DFT-r2SCAN predicts that PbLi2GeTe4 in I-42m has a volume per atom of 30.1 A^3/atom.